Computed values

We ran hybrid DFT (HSE06) on platinum substituting for antimony in rhombohedral antimony tritelluride and found that its d_min(Pt–Te), q = +1 is 2.70 angstrom, its displacement of Pt from the lattice site in charge state +1 is 0.34 angstrom, its d_min(Pt–Te), q = -1 is 2.65 angstrom and its displacement of Pt from the lattice site in charge state -1 is 0.26 angstrom.